First-principles data

C6H8AgIN2 in P-1 was studied in r2SCAN+rVV10, where its theoretical least direct gap equals 2.62 eV and its theoretical band gap with spin-orbit coupling equals 2.52 eV.
Within HSE06, Rb₃LaPu₂Te₆ in C2/m is found to have a theoretical least direct gap of 2.23 eV.
ZrRuIrAl in F4̄3m was studied in HSE06, where its theoretical least direct gap equals 0.74 eV, its theoretical band gap with spin-orbit coupling equals 0.60 eV and its theoretical least direct gap with spin-orbit coupling equals 0.66 eV.
Within HSE06, InTaO₄ in I4₁md is found to have a theoretical least direct gap of 4.39 eV, a theoretical band gap with spin-orbit coupling of 4.38 eV and a theoretical least direct gap with spin-orbit coupling of 4.38 eV.
PtGeS in Pca2₁ was studied in HSE06, where its theoretical least direct gap equals 1.96 eV, its theoretical band gap with spin-orbit coupling equals 1.40 eV and its theoretical least direct gap with spin-orbit coupling equals 1.94 eV.
Within HSE06, RbBaCrF₆ in Imma is found to have a theoretical least direct gap of 4.67 eV.
Ge3Se2I2 in C2/m was studied in HSE06, where its theoretical least direct gap equals 1.17 eV, its theoretical band gap with spin-orbit coupling equals 1.10 eV and its theoretical least direct gap with spin-orbit coupling equals 1.12 eV.
Within HSE06, CsCuGaF₆ in Imma is found to have a theoretical least direct gap of 4.59 eV.
Within HSE06, LiAgH₂F₈ in P1̄ is found to have a theoretical least direct gap of 3.48 eV and a theoretical band gap with spin-orbit coupling of 3.47 eV.
Within HSE06, Ag2RuCl6 in P-1 is found to have a theoretical least direct gap of 1.38 eV.
Within HSE06, K₂ReF₇ in C2/c is found to have a theoretical least direct gap of 3.64 eV.
LiNb₃Cl₈ in Cmce was studied in r2SCAN, where its theoretical least direct gap equals 1.01 eV.
Within GW (G0W0@r2SCAN), BiGa₃(BO₃)₄ in R32 is found to have a theoretical least direct gap of 6.50 eV, a quasiparticle weight at valence top of 0.80, a quasiparticle weight at conduction bottom of 0.84, a theoretical band gap with spin-orbit coupling of 5.31 eV and a theoretical least direct gap with spin-orbit coupling of 5.37 eV.
Within r2SCAN, Cs₂Ti(BO₃)₂ in R3̄m is found to have a theoretical least direct gap of 2.38 eV.
PbBiO₂At in I4mm was studied in HSE06, where its theoretical least direct gap equals 2.39 eV, its theoretical band gap with spin-orbit coupling equals 1.00 eV and its theoretical least direct gap with spin-orbit coupling equals 1.06 eV.
NaSr₂AlP₃ in C2/m was studied in HSE06, where its theoretical least direct gap equals 0.98 eV and its theoretical band gap with spin-orbit coupling equals 0.97 eV.